Simulation summary

(NH4)2MoO4 in C2/m by r2SCAN+rVV10 -> average Bader volume per N atom 16.3 Å³, average Bader volume per H atom 2.5 Å³, average Bader volume per Mo atom 11.4 Å³, average Bader volume per O atom 18.5 Å³
ZnCrO3 in C2/c by r2SCAN+U -> depth of the other spin channel's band edge below the valence band maximum 1.24 eV, absolute difference between majority- and minority-spin CBM energies 1.83 eV
Ga3Sn in Cmcm, #63 by r²SCAN -> absorption cross section per particle volume (C_abs/V) for a small sphere immersed in water, 400 to 700 nm 3.9 μm²/μm³, absorption cross section per particle volume (C_abs/V) for a small sphere immersed in water, 700 to 1350 nm 0.97 μm²/μm³
ordered Cs0.625Rb0.375F in R-3m, #166 by r²SCAN -> E_hull 8 meV per atom, cohesive energy (E_coh) 3.65 eV per atom, mass per unit volume 4.39 g/cm3
MgTa6C3S6 in C2/m, #12 by r²SCAN -> DOS(EF) 0.23 per eV per atom
yttrium molybdate in Pba2, #32 by r²SCAN -> Bader partial charge averaged over Y sites 2.35 e, Bader partial charge averaged over Mo sites 2.76 e, Bader partial charge averaged over O sites -1.08 e
BaPdO3 in P63mc, #186 by r²SCAN -> ratio of bulk to shear moduli (K/G) 2.63, longitudinal acoustic velocity 4.05 km s⁻¹, S-wave velocity VS 2.03 km s⁻¹, average speed of sound 2.28 km s⁻¹, Debye temperature θD 275 K, theoretical minimum κL 0.74 W/m-K
MnNiPtAl in I-4m2, #119 by r²SCAN -> intensity reflection coefficient at 450 nm 46 %, intensity reflection coefficient at 550 nm 48 %, intensity reflection coefficient at 633 nm 53 %, intensity reflection coefficient at 650 nm 54 %
InGaTeO6 in P-31c, #163 by r²SCAN -> number of 2p electrons per oxygen atom in filled states 4.9, centroid of the occupied O 2p PDOS (E_VBM = 0) -2.28 eV
TeSe in P212121, #19 by r2SCAN+rVV10 -> mean atomic volume 34.9 Å³ per atom
Fr2ScBr5 in P4/mmm, #123 by r2SCAN+rVV10 -> conduction-band effective mass 3.30 m_0
MgNbIr2 in I4/mmm, #139 by r²SCAN -> magnesium electric field gradient (Vzz) 0.13 ×10²¹ V/m², η of the EFG at Mg 0.00, Mg quadrupolar coupling magnitude 0.625 MHz, highest Mg NQR frequency 0.188 MHz, niobium electric field gradient (Vzz) -0.89 ×10²¹ V/m², η of the EFG at Nb 0.00